Simulation summary

According to DFT-r2SCAN, an N dangling bond (backed by two Ga and one Al) with added H near the interface of Si3N4 on the polar faces of Al0.25Ga0.75N (1.1 Å into the Al0.25Ga0.75N from interface 2, the N face, (000-1), of Al0.25Ga0.75N against Si3N4) (remark: one site in one model; a lower structure may be missing; not checked against measurements) has a passivation reaction energy relative to H₂ molecules, with the Fermi level at Al₀.₂₅Ga₀.₇₅N midgap (negative if exothermic) of -2.11 eV.
At the HISS level, oxygen vacancy with 2 incorporated hydrogen atoms near the interface of amorphous ZrO₂ on amorphous SiO₂ (0.3 Å into the a-ZrO₂ from interface 1) (remark: one site in one model; a lower structure may be missing; the passivant doesn't stay bonded at the defect; a nearby site is lower; a lower state of another sort isn't counted; an unsure charge correction; not checked against measurements) shows a passivation reaction energy referenced to H₂ molecules, with the Fermi level at mid-gap of amorphous ZrO₂ (negative = exothermic) of -0.89 eV.
At the HISS level, In on Si's site with added H near the interface of pseudomorphic Si0.75Ge0.25 on Si(001) (3.4 Å from interface 1 on the Si₀.₇₅Ge₀.₂₅ side) (remark: one site in one model; not checked against measurements) shows a passivation reaction energy relative to H₂ molecules, with the Fermi level at Si₀.₇₅Ge₀.₂₅ midgap (negative if exothermic) of 0.46 eV.
According to DFT-HSE06, an O vacancy with added H near the interface of HfO2 on Si(001) (6.5 Å into the amorphous HfO2 from interface 1, the upper (001) face of Si against HfO2) (remark: one site in one model; a lower structure may be missing; not checked against measurements) has a passivation energy relative to H₂ molecules (negative if exothermic) with the Fermi level at Si midgap of -1.11 eV.